* the gas-phase dissociation FNO2 → FNO + O: r2SCAN-D4//ωB97X-D3(BJ) (remark: not checked against measurements) energy required to break the bond at T = 0 K 3.26 eV
* I atom loss from gaseous AlFI to form AlF: r2SCAN-D4//ωB97X-D3(BJ) (remark: not checked against measurements) energy required to break the bond at T = 0 K 1.80 eV